Calculated properties

non-crystalline In–Ga–Zn oxide with [In]:[Ga]:[Zn] = 1:1:2, Ga atom (neighbours O at 1.80, 1.85 and 1.87 Å; nearest metal Zn at 2.79 Å; 1.86 Å from the defect) with the most spin in its sphere at an O vacancy (charge +1; the missing O was bonded to 2 In, 1 Ga and 1 Zn; nearest metals Ga at 1.9 Å, In at 2.1 Å, Zn at 2.5 Å, In at 2.7 Å and Ga at 3.0 Å) by r2SCAN (remark: a learned potential made the glass; this form is never the stable one in HSE06) -> net s spin on the atom (in its PAW sphere) 0.054 electrons, net p spin on the atom (in its PAW sphere) 0.069 electrons, net d spin on the atom (in its PAW sphere) 0.009 electrons
a-Ga-Zn-O (cation ratio Ga:Zn = 5:1), Ga atom (neighbours O at 1.83, 1.84 and 1.85 Å; H at 1.86 Å; nearest metal Ga at 2.92 Å; 1.81 Å from the defect) at an O vacancy holding one H (charge 0; as H on metal; the missing O was bonded to 3 Ga; nearest metals Ga at 1.8 Å, Ga at 1.9 Å, Ga at 2.3 Å, Ga at 2.9 Å and Ga at 3.3 Å) by HSE06 on r²SCAN geometries (remark: a learned potential made the glass; this form is never the stable one in HSE06) -> net s spin on the atom (in its PAW sphere) 0.033 electrons, net p spin on the atom (in its PAW sphere) 0.056 electrons, net d spin on the atom (in its PAW sphere) 0.018 electrons
non-crystalline In–Ga–Zn oxide with [In]:[Ga]:[Zn] = 1:3:2, Ga atom (neighbours O at 1.86, 1.86 and 1.89 Å; nearest metal Ga at 3.08 Å; 1.73 Å from the defect) with the most spin in its sphere at an O vacancy (charge +1; the missing O was bonded to 1 In, 1 Ga and 1 Zn; nearest metals Ga at 1.7 Å, Zn at 2.0 Å, In at 2.5 Å, Ga at 3.1 Å and In at 3.5 Å) by HSE06 on r²SCAN geometries (remark: a learned potential made the glass; this form is never the stable one in HSE06) -> net s spin on the atom (in its PAW sphere) 0.081 electrons, net p spin on the atom (in its PAW sphere) 0.090 electrons, net d spin on the atom (in its PAW sphere) 0.015 electrons
amorphous Ga2O3, O atom (neighbours Ga at 1.89 Å (which has 4 O), Ga at 1.93 Å (4 O), Ga at 2.00 Å (5 O); 2.53 Å from the defect) at an O vacancy (charge +1; the missing O was bonded to 3 Ga; nearest metals Ga at 1.8 Å, Ga at 1.8 Å, Ga at 2.8 Å, Ga at 3.1 Å and Ga at 3.6 Å) by LAK on r²SCAN geometries (remark: a learned potential made the glass; this form is never the stable one in HSE06) -> net s spin on the atom (in its PAW sphere) 0.012 electrons, net p spin on the atom (in its PAW sphere) 0.086 electrons
non-crystalline In–Ga–Zn oxide with [In]:[Ga]:[Zn] = 2:1:3, H atom (neighbours Zn at 1.62 Å (which has 3 O), Zn at 1.71 Å (3 O); nearest O at 2.58 and 2.71 Å) at an O vacancy holding one H (charge 0; as H on metal; the missing O was bonded to 2 In and 2 Zn; nearest metals Zn at 1.9 Å, In at 2.0 Å, Zn at 2.0 Å, In at 2.5 Å and In at 3.5 Å) by r2SCAN (remark: a learned potential made the glass; it may ionize in a larger cell; this form is never the stable one in HSE06) -> net s spin on the atom (in its PAW sphere) 0.018 electrons
a-In-Ga-O (cation ratio In:Ga = 1:2), In atom (neighbours O at 2.03, 2.06, 2.08 and 2.14 Å; nearest metal Ga at 3.00 Å; 2.37 Å from the defect) at an O vacancy (charge +1; the missing O was bonded to 1 In and 2 Ga; nearest metals Ga at 1.5 Å, Ga at 1.9 Å, In at 2.4 Å, Ga at 3.5 Å and Ga at 3.5 Å) by r2SCAN (remark: a learned potential made the glass; this form is never the stable one in HSE06) -> net s spin on the atom (in its PAW sphere) 0.004 electrons, net p spin on the atom (in its PAW sphere) 0.006 electrons, net d spin on the atom (in its PAW sphere) 0.004 electrons
non-crystalline In–Ga–Zn oxide with [In]:[Ga]:[Zn] = 10:1:1, H atom (neighbours In at 1.87 Å (which has 5 O), In at 2.14 Å (4 O); nearest O at 2.56 and 2.77 Å) at an O vacancy holding one H (charge 0; as H on metal; the missing O was bonded to 3 In; nearest metals In at 2.1 Å, In at 2.1 Å, In at 3.1 Å, In at 3.7 Å and Ga at 3.7 Å) by LAK on r²SCAN geometries (remark: a learned potential made the glass; it may ionize in a larger cell; this form is never the stable one in HSE06) -> net s spin on the atom (in its PAW sphere) 0.003 electrons
a-In-Zn-O (cation ratio In:Zn = 1:3), Zn atom (neighbours O at 2.00, 2.01, 2.05 and 2.08 Å; H at 1.68 Å; nearest metal Zn at 2.80 Å; 1.68 Å from the defect) at interstitial H (charge 0; as H on metal; nearest metals Zn at 1.7 Å, Zn at 2.0 Å, Zn at 2.2 Å, Zn at 2.7 Å and Zn at 2.8 Å) by HSE06 on r²SCAN geometries (remark: a learned potential made the glass; the structure isn't a minimum in HSE06; this form is never the stable one in HSE06) -> net s spin on the atom (in its PAW sphere) 0.001 electrons, net p spin on the atom (in its PAW sphere) 0.018 electrons, net d spin on the atom (in its PAW sphere) 0.056 electrons
amorphous In-Ga-Zn oxide (In:Ga:Zn = 3:1:1), In atom (neighbours O at 2.10, 2.13, 2.18, 2.18 and 2.21 Å; nearest metal Ga at 3.00 Å; 2.24 Å from the defect) at an O vacancy (charge +1; the missing O was bonded to 4 In; nearest metals In at 2.1 Å, In at 2.2 Å, In at 2.6 Å, In at 2.6 Å and In at 3.7 Å) by LAK on r²SCAN geometries (remark: a learned potential made the glass; it may ionize in a larger cell; this form is never the stable one in HSE06) -> net s spin on the atom (in its PAW sphere) 0.028 electrons, net p spin on the atom (in its PAW sphere) 0.020 electrons, net d spin on the atom (in its PAW sphere) 0.006 electrons
a-In-Zn-O (cation ratio In:Zn = 2:1), O atom (neighbours Zn at 1.91 Å (which has 5 O), Zn at 1.94 Å (4 O), In at 2.15 Å (4 O); 2.87 Å from the defect) at an O vacancy (charge +1; the missing O was bonded to 3 In; nearest metals In at 1.5 Å, In at 1.9 Å, In at 3.4 Å, Zn at 3.5 Å and In at 3.5 Å) by r2SCAN (remark: a learned potential made the glass; it may ionize in a larger cell; this form is never the stable one in HSE06) -> net s spin on the atom (in its PAW sphere) 0.005 electrons, net p spin on the atom (in its PAW sphere) 0.055 electrons
amorphous Ga-Zn oxide (Ga:Zn = 1:5), H atom (neighbours Zn at 1.69 Å (which has 3 O), Zn at 1.70 Å (4 O); nearest O at 2.44 and 2.62 Å) at interstitial H (charge 0; as H on metal; nearest metals Zn at 1.7 Å, Zn at 1.7 Å, Ga at 2.9 Å, Zn at 3.0 Å and Zn at 3.1 Å) by LAK on r²SCAN geometries (remark: a learned potential made the glass; the structure isn't a minimum in HSE06; this form is never the stable one in HSE06) -> net s spin on the atom (in its PAW sphere) 0.091 electrons
a-In-Zn-O (cation ratio In:Zn = 1:5), Zn atom (neighbours O at 1.86, 1.93, 2.00 and 2.06 Å; nearest metal In at 2.93 Å; 4.37 Å from the defect) at interstitial H (charge 0; as H on metal; nearest metals Zn at 1.7 Å, Zn at 1.7 Å, In at 2.8 Å, Zn at 3.0 Å and In at 3.0 Å) by HSE06 on r²SCAN geometries (remark: a learned potential made the glass; the structure isn't a minimum in HSE06; this form is never the stable one in HSE06) -> net s spin on the atom (in its PAW sphere) -0.013 electrons, net p spin on the atom (in its PAW sphere) -0.005 electrons, net d spin on the atom (in its PAW sphere) 0.061 electrons
a-In-Zn-O (cation ratio In:Zn = 1:1), H atom (neighbours Zn at 1.82 Å (which has 4 O), Zn at 1.82 Å (4 O); nearest O at 2.35 and 2.65 Å) at interstitial H (charge 0; as H on metal; nearest metals Zn at 1.8 Å, Zn at 1.8 Å, Zn at 2.9 Å, Zn at 3.1 Å and In at 3.6 Å) by LAK on r²SCAN geometries (remark: a learned potential made the glass; this form is never the stable one in HSE06) -> net s spin on the atom (in its PAW sphere) 0.185 electrons
amorphous InGaZnO4, Ga atom (neighbours O at 1.83, 1.83, 1.86 and 1.89 Å; nearest metal Zn at 2.92 Å; 4.07 Å from the defect) at interstitial H (charge 0; as H on metal; nearest metals Zn at 1.8 Å, Zn at 2.7 Å, Ga at 3.0 Å, Ga at 3.3 Å and Ga at 3.3 Å) by HSE06 on r²SCAN geometries (remark: a learned potential made the glass; this form is never the stable one in HSE06) -> net s spin on the atom (in its PAW sphere) 0.001 electrons, net p spin on the atom (in its PAW sphere) 0.004 electrons, net d spin on the atom (in its PAW sphere) 0.002 electrons
amorphous In-Ga-Zn oxide (In:Ga:Zn = 2:3:1), In atom (neighbours O at 2.01, 2.02, 2.11 and 2.16 Å; nearest metal Ga at 3.34 Å; 4.11 Å from the defect) at an O vacancy (charge +1; the missing O was bonded to 1 In and 2 Ga; nearest metals Ga at 1.7 Å, In at 2.1 Å, Ga at 2.3 Å, Ga at 3.2 Å and Ga at 3.7 Å) by LAK on r²SCAN geometries (remark: a learned potential made the glass; this form is never the stable one in HSE06) -> net s spin on the atom (in its PAW sphere) 0.002 electrons, net p spin on the atom (in its PAW sphere) 0.001 electrons, net d spin on the atom (in its PAW sphere) 0.000 electrons
non-crystalline In–Ga–Zn oxide with [In]:[Ga]:[Zn] = 2:1:1, O atom (neighbours Zn at 1.96 Å (which has 5 O), Zn at 1.96 Å (4 O), In at 2.18 Å (6 O), In at 2.33 Å (5 O); 2.32 Å from the defect) at interstitial H (charge 0; as H on metal; nearest metals Zn at 1.7 Å, In at 2.1 Å, Zn at 2.6 Å, In at 2.8 Å and In at 3.0 Å) by LAK on r²SCAN geometries (remark: a learned potential made the glass; the structure isn't a minimum in HSE06; this form is never the stable one in HSE06) -> net s spin on the atom (in its PAW sphere) 0.004 electrons, net p spin on the atom (in its PAW sphere) 0.141 electrons
a-Ga-Zn-O (cation ratio Ga:Zn = 1:1), Zn atom (neighbours O at 1.94, 1.95 and 1.96 Å; nearest metal Ga at 2.71 Å; 2.39 Å from the defect) at an O vacancy holding two H (charge +1; as H2; the missing O was bonded to 2 Ga and 2 Zn; nearest metals Ga at 1.9 Å, Zn at 2.4 Å, Zn at 3.0 Å, Zn at 3.0 Å and Ga at 3.1 Å) by LAK on r²SCAN geometries (remark: a learned potential made the glass; this form is never the stable one in HSE06) -> net s spin on the atom (in its PAW sphere) 0.025 electrons, net p spin on the atom (in its PAW sphere) 0.024 electrons, net d spin on the atom (in its PAW sphere) 0.014 electrons
non-crystalline In–Ga–Zn oxide with [In]:[Ga]:[Zn] = 4:1:1, In atom (neighbours O at 2.04, 2.07, 2.10, 2.12 and 2.23 Å; nearest metal In at 3.19 Å; 2.45 Å from the defect) at an O vacancy (charge +1; the missing O was bonded to 3 In and 1 Zn; nearest metals In at 2.0 Å, In at 2.3 Å, Zn at 2.4 Å, In at 2.4 Å and Zn at 3.2 Å) by r2SCAN (remark: a learned potential made the glass; it may ionize in a larger cell; this form is never the stable one in HSE06) -> net s spin on the atom (in its PAW sphere) 0.003 electrons, net p spin on the atom (in its PAW sphere) -0.001 electrons, net d spin on the atom (in its PAW sphere) 0.000 electrons
non-crystalline In–Ga–Zn oxide with [In]:[Ga]:[Zn] = 1:3:6, O atom (neighbours Ga at 1.88 Å (which has 4 O), Zn at 2.00 Å (3 O), Zn at 2.05 Å (4 O), Zn at 2.38 Å (5 O); 2.46 Å from the defect) at an O vacancy (charge +1; the missing O was bonded to 1 Ga and 3 Zn; nearest metals Zn at 1.7 Å, Zn at 1.9 Å, Zn at 2.2 Å, Zn at 2.9 Å and Ga at 2.9 Å) by HSE06 on r²SCAN geometries (remark: a learned potential made the glass; this form is never the stable one in HSE06) -> net s spin on the atom (in its PAW sphere) 0.004 electrons, net p spin on the atom (in its PAW sphere) 0.027 electrons
non-crystalline In–Ga–Zn oxide with [In]:[Ga]:[Zn] = 1:4:1, O atom (neighbours Ga at 1.84 Å (which has 3 O), Ga at 1.85 Å (4 O), Zn at 1.98 Å (4 O); 3.17 Å from the defect) at an O vacancy (charge +1; the missing O was bonded to 2 Ga and 1 Zn; nearest metals Zn at 1.8 Å, Ga at 1.8 Å, Ga at 2.3 Å, Zn at 3.5 Å and In at 3.6 Å) by HSE06 on r²SCAN geometries (remark: a learned potential made the glass; this form is never the stable one in HSE06) -> net s spin on the atom (in its PAW sphere) 0.005 electrons, net p spin on the atom (in its PAW sphere) 0.073 electrons
non-crystalline In–Ga–Zn oxide with [In]:[Ga]:[Zn] = 2:1:2, O atom (neighbours Ga at 1.79 Å (which has 4 O), In at 2.10 Å (5 O), In at 2.10 Å (5 O); 2.12 Å from the defect) at an O vacancy (charge +1; the missing O was bonded to 2 In, 1 Ga and 1 Zn; nearest metals Zn at 1.9 Å, In at 2.2 Å, Ga at 2.4 Å, In at 2.6 Å and Zn at 3.1 Å) by HSE06 on r²SCAN geometries (remark: a learned potential made the glass; it may ionize in a larger cell; this form is never the stable one in HSE06) -> net s spin on the atom (in its PAW sphere) 0.006 electrons, net p spin on the atom (in its PAW sphere) 0.028 electrons
amorphous In-Ga-Zn oxide (In:Ga:Zn = 1:2:1), Zn atom (neighbours O at 1.87, 1.93 and 1.93 Å; nearest metal Ga at 3.13 Å; 2.02 Å from the defect) at an O vacancy holding two H (charge +1; as H2; the missing O was bonded to 1 In, 1 Ga and 1 Zn; nearest metals Ga at 2.0 Å, Zn at 2.0 Å, In at 2.9 Å, Ga at 3.1 Å and Ga at 3.2 Å) by HSE06 on r²SCAN geometries (remark: a learned potential made the glass; this form is never the stable one in HSE06) -> net s spin on the atom (in its PAW sphere) 0.019 electrons, net p spin on the atom (in its PAW sphere) 0.027 electrons, net d spin on the atom (in its PAW sphere) 0.010 electrons
a-Ga-Zn-O (cation ratio Ga:Zn = 1:2), Ga atom (neighbours O at 1.81, 1.83, 1.86 and 1.91 Å; nearest metal Zn at 2.91 Å; 3.21 Å from the defect) at interstitial H (charge 0; as H on metal; nearest metals Zn at 1.7 Å, Zn at 1.9 Å, Zn at 2.9 Å, Zn at 3.0 Å and Ga at 3.1 Å) by LAK on r²SCAN geometries (remark: a learned potential made the glass; this form is never the stable one in HSE06) -> net s spin on the atom (in its PAW sphere) -0.002 electrons, net p spin on the atom (in its PAW sphere) -0.002 electrons, net d spin on the atom (in its PAW sphere) 0.002 electrons
non-crystalline In–Ga–Zn oxide with [In]:[Ga]:[Zn] = 1:1:4, O atom (neighbours Zn at 1.90 Å (which has 4 O), Zn at 2.05 Å (5 O), In at 2.11 Å (5 O); 2.38 Å from the defect) at interstitial H (charge 0; as H on metal; nearest metals Zn at 1.8 Å, Zn at 1.8 Å, Ga at 3.1 Å, In at 3.1 Å and Zn at 3.2 Å) by HSE06 on r²SCAN geometries (remark: a learned potential made the glass; the structure isn't a minimum in HSE06; this form is never the stable one in HSE06) -> net s spin on the atom (in its PAW sphere) 0.006 electrons, net p spin on the atom (in its PAW sphere) 0.174 electrons